Formula, Space group, Functional, Remark, E_f [eV atom⁻¹], measured
orthorhombic intermetallic HfZr2Pt3In3, "Amm2, No. 38", r2SCAN+rVV10, doubtful: it includes the strain energy of another functional's geometry, -0.91, -
Mg2Zn2S3Te, Cmmm, PBEsol+D3(BJ), -, -0.93, -
Cu4ZrS4, I-42m, r2SCAN, -, -0.72, -
antiferrodistortive SrTiO3, -, PBEsol, -, -3.26, SrTiO3 (Pm-3m): formation enthalpy = -1672.4 kJ/mol (298 K)